First-principles data

Formula, Symmetry, Method, Result
Y2Pt4P3, I-4m2, r2SCAN, permittivity at 633 nm (ε1) 3.8; permittivity at 633 nm (ε2) 15
Ta6NiSn2, P-62m, r2SCAN, bulk modulus 185 GPa
Ca2MgSbN, P4/mmm, r2SCAN, calculated band gap 0.00 eV
ZrRhAu2, I-4m2, r2SCAN, mean Bader charge (Zr) 1.83 e; mean Bader charge (Rh) -0.48 e; mean Bader charge (Au) -0.67 e
ScZnGe2, I4/mmm, r2SCAN, quadrupole coupling size (Zn) 0.313 MHz; highest NQR line (Zn) 0.094 MHz
Zr2CoNi9, P4/mmm, r2SCAN, "electrons per atom (filled shells, Zr 4d) 3.3; band centre from the Fermi level (filled shells, Zr 4d) -3.27 eV; electrons per atom (filled shells, Co 3d) 7.6; band centre from the Fermi level (filled shells, Co 3d) -3.20 eV; electrons per atom (filled shells, Ni 3d) 8.8; band centre from the Fermi level (filled shells, Ni 3d) -2.18 eV"
Sc3HfAu4, R-3m, r2SCAN, width of hyperbolic range 0.00 eV; mean interband ε2 from 800 to 2500 nm 22
C16H14BrNO2S2, P-1, r²SCAN + spin-orbit coupling, valence spin splitting 0.00 meV; valence spin splitting coefficient α 0.00 eV Å; conduction spin splitting 0.00 meV; conduction spin splitting coefficient α 0.00 eV Å